Computed values

Calculations on MgCr2Te4 [Fd-3m] with r2SCAN meta-GGA yield a magnetic moment of 0.86 μB per atom.